DFT results

When a neutral Rb monovacancy (V(Rb)) in Rb2ScAgF6 (R-3, no. 148) (40-atom cell) is calculated with DFT (PBEsol), the calculated widest band gap in the vicinity of the Fermi level is 3.649 eV and the calculated gap between the highest occupied and lowest unoccupied levels is 0.000 eV.
We ran MVS on MgCdZn2Se4 (I-42m, no. 121) and found that its calculated widest band gap in the vicinity of the Fermi level is 2.726 eV and its calculated gap between the highest occupied and lowest unoccupied levels is 2.726 eV.
Measurements on undoped KTaO3 (perovskite, Pm-3m) find a band gap of 3.6 eV. When a neutral K vacancy in KTaO3 (C2/m) (30-atom cell) is calculated with hybrid DFT (HSE06), the calculated widest band gap in the vicinity of the Fermi level is 2.850 eV, the calculated gap between the highest occupied and lowest unoccupied levels is 2.443 eV, the net μ_spin per cell is 1 Bohr magnetons and the largest single-site spin moment (m_max) is 0.494 Bohr magnetons.
When TlSnCl3 (R3c, no. 161) is calculated with hybrid DFT (HSE06), the calculated widest band gap in the vicinity of the Fermi level is 3.520 eV and the calculated gap between the highest occupied and lowest unoccupied levels is 3.520 eV.